Simulation summary

- InI3 (Pmmn): r2SCAN+rVV10 heat of formation -0.6 eV per atom [measured: InI3 (P21/c): formation enthalpy -238 kJ/mol (298 K)]
- erniggliite (As2S6SnTl2): r2SCAN+rVV10 net magnetization 0.0 Bohr magnetons per atom
- Ac2O12Rb3Ta3 (R3, no. 146): HSE06 hybrid DFT calculated smallest direct gap 5.01 eV, D_calc 7.85 g/cm3, formation energy with respect to competing phases 84 meV per atom
- Ba2O6TaTl (I4/m, no. 87): r2SCAN meta-GGA heat of formation -2.7 eV per atom
- K2UTe3 (C2/m): DFT (PBE) maximum local magnetic moment 2.16 μ_B, μ_0M 0.00 T, ferromagnetic stabilization energy relative to the lowest competing magnetic order -48 meV per magnetic atom
- Cl3NbO (P-42_1m, no. 113): HSE06 hybrid DFT calculated smallest direct gap 4.14 eV
- Ti8Ni9Si2 (P-6m2): r2SCAN meta-GGA cell volume per atom 13 Å³ per atom
- HfMn3Rh4 (R-3m, no. 166): r2SCAN meta-GGA D_calc 10.59 g/cm3, cohesive energy per atom 5.39 eV per atom, total DOS at the Fermi energy 0.295 per eV per atom